Computed values

monoclinic Ga7P2Sb5 (Cm, no. 8), zinc on the gallium site (site 1 of 7), 1 in 21; r2SCAN; cell length a: 7.260 Å; length of lattice vector b: 4.194 Å; unit-cell edge length c: 24.23 Å; avg. dopant–NN distance (4 neighbors): 2.525 Å; per-atom volume change ΔV/V_0: -0.388 %
trigonal AlSiCN (P3m1, no. 156); SCAN+rVV10; volume per atom: 10.3 A^3/atom